First-principles data

Task: estimate the hybrid DFT (HSE06) result for Fe on W's site beside an adatom of H in free-standing monolayer 2H-WS2 (remark: not checked against measurements).
Answer: binding energy (positive if they attract) (between neutral defects) 1.62 eV

Task: estimate the DFT (r2SCAN) result for V_RhV_Al in AlRh (#221) (remark: not checked against measurements).
Answer: binding energy (positive if they attract) (Al vacancy and Rh vacancy) -0.21 eV

Task: estimate the DFT (PBEsol) result for complex of one Si atom on an Zr site and one Zr vacancy in ZrSi2 (#63) (remark: not checked against measurements).
Answer: binding energy (positive if they attract) (Zr vacancy and Si on Zr's site) -0.04 eV

Q: What does DFT (PBEsol) give for complex of one Si atom on an Co site and one Co vacancy in CoSi (#198) (remark: not checked against measurements)?
A: The binding energy (positive if they attract) (Co vacancy and Si on Co's site) is 0.07 eV.

Task: estimate the r2SCAN+rVV10 result for N on S's site beside a vacancy of S across the layer in free-standing monolayer 2H-MoS2 (remark: not checked against measurements).
Answer: binding energy (positive if they attract) (between neutral defects) 0.89 eV

Q: What does r2SCAN+rVV10 give for divacancy formed by removing one Mo atom and an adjacent Te atom from a freestanding 2H-MoTe2 monolayer (remark: not checked against measurements)?
A: The binding energy (positive if they attract) (between neutral defects) is 1.86 eV.

Task: estimate the hybrid DFT (HSE06) result for Zr on Mo's site beside a vacancy of Se in free-standing monolayer 2H-MoSe2 (remark: not checked against measurements).
Answer: binding energy (positive if they attract) (between neutral defects) 0.36 eV

Task: estimate the rev-vdW-DF2 result for a vacancy of Sn beside a vacancy of S in free-standing monolayer 1T-SnS2 (remark: depends on the cell's size; not checked against measurements).
Answer: binding energy (positive if they attract) (between neutral defects) 1.61 eV

Q: What does RPBE give for Rh-Si divacancy in RhSi (Pnma) (remark: not checked against measurements)?
A: The binding energy (positive if they attract) (Si vacancy and Rh vacancy) is 0.83 eV.

Task: estimate the hybrid DFT (HSE06) result for Zn_BV_N in an unsupported honeycomb BN monolayer (h-BN) (remark: not checked against measurements).
Answer: binding energy (positive if they attract) (between neutral defects) 6.89 eV

Q: What does RPBE give for V_TiV_Si in TiSi (#62) (remark: not checked against measurements)?
A: The binding energy (positive if they attract) (Si vacancy and Ti vacancy) is 0.79 eV.

Task: estimate the DFT (PBEsol) result for Al-Ca divacancy in Al2Ca (Fd-3m) (remark: not checked against measurements).
Answer: binding energy (positive if they attract) (Al vacancy and Ca vacancy) 0.22 eV

Task: estimate the DFT (r2SCAN) result for complex of one Si atom on an Ir site and one Ir vacancy in IrSi (#62) (remark: not checked against measurements; the perfect crystal would probably distort at 0 K; the crystal distorts easily, so it may depend on the cell; may not be converged with the cell's size).
Answer: binding energy (positive if they attract) (Ir vacancy and Si on Ir's site) 0.08 eV

Q: What does RPBE give for complex of one Cu atom on an Al site and one Al vacancy in AlCu (#12) (beta = 125°) (remark: not checked against measurements; its lowest form is Cu vacancy plus 2 × Cu on Al's site)?
A: The binding energy (positive if they attract) (Cu vacancy and 2 × Cu on Al's site) is -0.10 eV.

Q: What does DFT (PBEsol) give for complex of one Ir atom on an Al site and one Al vacancy in AlIr (#221) (remark: not checked against measurements; pairs of vacancies form at almost no cost in this crystal)?
A: The binding energy (positive if they attract) (Al vacancy and Ir on Al's site) is -0.14 eV.

Task: estimate the DFT (PBEsol) result for complex of one Al atom on an Cu site and one Cu vacancy in Al2Cu (#140) (remark: not checked against measurements).
Answer: binding energy (positive if they attract) (Cu vacancy and Al on Cu's site) 0.06 eV

Task: estimate the DFT (r2SCAN) result for complex of one Hf atom on an Si site and one Si vacancy in HfSi (#62) (remark: not checked against measurements; uses lower magnetic states in which it wasn't relaxed).
Answer: binding energy (positive if they attract) (Si vacancy and Hf on Si's site) 1.40 eV

Task: estimate the RPBE result for complex of one Zr atom on an Al site and one Al vacancy in ZrAl3 (#221) (remark: not checked against measurements).
Answer: binding energy (positive if they attract) (Al vacancy and Zr on Al's site) -0.06 eV

Q: What does DFT (PBEsol) give for Si on Hf's site paired with one Hf vacancy in HfSi2 (Cmcm) (remark: not checked against measurements)?
A: The binding energy (positive if they attract) (Hf vacancy and Si on Hf's site) is 0.01 eV.

Q: What does DFT (r2SCAN) give for Rh divacancy in Rh (#225) (remark: not checked against measurements)?
A: The binding energy (positive if they attract) (2 × Rh vacancy) is 0.04 eV.

Task: estimate the DFT (r2SCAN) result for Ta on Si's site paired with one Si vacancy in TaSi2 (P6222) (remark: not checked against measurements).
Answer: binding energy (positive if they attract) (Si vacancy and Ta on Si's site) 1.44 eV

Task: estimate the RPBE result for complex of one Si atom on an Ca site and one Ca vacancy in CaSi2 (#166) (remark: not checked against measurements).
Answer: binding energy (positive if they attract) (Ca vacancy and Si on Ca's site) 0.14 eV

Task: estimate the hybrid DFT (HSE06) result for a vacancy of In beside a vacancy of Se in free-standing monolayer InSe (remark: not checked against measurements).
Answer: binding energy (positive if they attract) (between neutral defects) 1.45 eV

Q: What does RPBE give for V_Ru–V_Al complex in tetragonal Al3Ru2 (I4/mmm) (remark: not checked against measurements; uses lower magnetic states in which it wasn't relaxed)?
A: The binding energy (positive if they attract) (Al vacancy and Ru vacancy) is 0.66 eV.

Q: What does r2SCAN+rVV10 give for a same-plane pair of adjacent selenium vacancies in an isolated GaSe monolayer (remark: not checked against measurements)?
A: The binding energy (positive if they attract) (between neutral defects) is 0.20 eV.

Task: estimate the rev-vdW-DF2 result for substitutional Fe–Se vacancy complex, with Fe at the W site, in freestanding monolayer 2H-WSe2 (remark: its spin or shape changed in this method; not checked against measurements).
Answer: binding energy (positive if they attract) (between neutral defects) 1.08 eV

Q: What does DFT (PBEsol) give for complex of one Al atom on an Os site and one Os vacancy in AlOs (#221) (remark: not checked against measurements)?
A: The binding energy (positive if they attract) (Os vacancy and Al on Os's site) is 0.16 eV.

Task: estimate the DFT (PBEsol) result for complex of one Pd atom on an Si site and one Si vacancy in Pd2Si (#189) (remark: not checked against measurements; the crystal distorts easily, so it may depend on the cell).
Answer: binding energy (positive if they attract) (Si vacancy and Pd on Si's site) 0.14 eV

Q: What does DFT (r2SCAN) give for V_LaV_Si in LaSi2 (#141) (remark: not checked against measurements)?
A: The binding energy (positive if they attract) (Si vacancy and La vacancy) is 0.00 eV.

Q: What does rev-vdW-DF2 give for Au on Pt's site beside a vacancy of Se in free-standing monolayer 1T-PtSe2 (remark: depends on the cell's size; not checked against measurements)?
A: The binding energy (positive if they attract) (between neutral defects) is 0.79 eV.

Q: What does DFT (r2SCAN) give for a Zr vacancy defect (Vac_Zr) in AlZr (#63) (remark: not checked against measurements; its lowest form is Al vacancy plus Al on Zr's site; uses lower magnetic states in which it wasn't relaxed)?
A: The binding energy (positive if they attract) (Al vacancy and Al on Zr's site) is 0.58 eV.

Q: What does RPBE give for complex of one Al atom on an Re site and one Re vacancy in AlRe2 (#139) (remark: not checked against measurements)?
A: The binding energy (positive if they attract) (Re vacancy and Al on Re's site) is 0.94 eV.